Computed values

We ran r2SCAN+rVV10 on the rubidium mercury fluoride Rb3HgF5 (space group C2/c) and found that its total magnetic moment per atom is 0.00 μ_B/atom.

When ordered CsAgLaBr0.5Cl4.5 (space group C2) is calculated with r2SCAN+rVV10, the total magnetic moment per atom is 0.00 μ_B/atom.

When Ba2Cr4SiAs3 (space group P4mm) is calculated with GGA-PBE, the total magnetic moment per atom is 0.00 μ_B/atom.

When CsMnO2 (space group I-42d) is calculated with r²SCAN, the total magnetic moment per atom is 1.00 μ_B/atom.

When InTaSe2 (space group P-6m2) is calculated with r²SCAN, the total magnetic moment per atom is 0.00 μ_B/atom.

We ran r2SCAN+rVV10 on the cesium hafnium bromide Cs2HfBr6 (space group P63mc) and found that its total magnetic moment per atom is 0.00 μ_B/atom.

We ran HSE on zinc-blende MnO and found that its total magnetic moment per atom is 0.00 μ_B/atom.

When the samarium scandium nitride Sm2ScN3 (space group P-3m1) is calculated with GGA-PBE (remark: 4f moments left out), the total magnetic moment per atom is 0.00 μ_B/atom.

We ran r²SCAN on the gadolinium copper gold germanide Gd2CuAuGe2 (space group Pmc21) and found that its total magnetic moment per atom is 0.01 μ_B/atom.

We ran GGA-PBE on the rubidium manganese sulfide Rb2Mn3S4 (space group Ibam) and found that its total magnetic moment per atom is 0.00 μ_B/atom.

As measured, LaCoO3 (perovskite, pseudocubic) has a saturation moment per atom of 0.7 μB (10 K, per Co, at 25 kOe in plane; epitaxial film, tensile-strained on SrTiO3/Si(100), SQUID magnetometry). When rhombohedral perovskite LaCoO3 is calculated with r2SCANh, the total magnetic moment per atom is 0.00 μ_B/atom.

We ran r2SCAN+U on the nickel vanadium fluoride NiVF6 (space group R-3) and found that its total magnetic moment per atom is 0.00 μ_B/atom.

We ran r2SCAN+D4 on Bi3Al2Te3I2Br7 (space group Cm) and found that its total magnetic moment per atom is 0.00 μ_B/atom.

When ordered Li2Zr0.5Ti0.5O3 (space group C2) is calculated with r²SCAN, the total magnetic moment per atom is 0.00 μ_B/atom.

When Ta3WSe4S4 (space group R3m) is calculated with r2SCAN+rVV10, the total magnetic moment per atom is 0.05 μ_B/atom.

When VSiO3 (space group R-3) is calculated with r2SCAN+U, the total magnetic moment per atom is 0.00 μ_B/atom.

When the lithium manganese fluoride LiMnF3 (space group P6322) is calculated with r2SCAN+U, the total magnetic moment per atom is 0.00 μ_B/atom.

We ran r²SCAN on URh2As2 (space group P4/nmm) and found that its total magnetic moment per atom is 0.12 μ_B/atom.

We ran GGA-PBE on the chromium boride Cr3B (space group I-4) and found that its total magnetic moment per atom is 0.00 μ_B/atom.

We ran r2SCAN+rVV10 on C3H4SeS (space group P-1) and found that its total magnetic moment per atom is 0.00 μ_B/atom.

We ran r²SCAN on the cesium gold sulfide CsAu3S2 (space group R-3m) and found that its total magnetic moment per atom is 0.00 μ_B/atom.

We ran r2SCAN+rVV10 on the lithium magnesium tin selenide Li2MgSnSe4 (space group P2/m) and found that its total magnetic moment per atom is 0.00 μ_B/atom.

We ran r²SCAN on GdOF (space group I4/m) and found that its total magnetic moment per atom is 0.00 μ_B/atom.

We ran r²SCAN on intermetallic Ba2AuBi6 (space group Fm-3m) and found that its total magnetic moment per atom is 0.00 μ_B/atom.